Calculated properties

DFT-r2SCAN run on Mg2SSe [Ima2] finished: crystal density = 2.725 g/cm^3, average nearest-neighbour interatomic distance = 2.482 Å, a = 8.192 Å, lattice parameter b = 8.195 Å, unit-cell edge length c = 11.59 Å
LAK run on Sn3SSe2 [Immm] finished: volume per atom = 28.5 Å3/atom
DFT-PBE run on Sr3Hf2ZrO9 [P4/mmm] finished: a = 4.150 Å, unit-cell edge length c = 12.45 Å, crystal density = 6.619 g/cm^3, average nearest-neighbour interatomic distance = 2.243 Å
DFT-PBE run on neodymium oxychloride [Cmme], +2% uniaxial strain along [100], other dimensions held finished: net magnetization = 0.00 Bohr magnetons per atom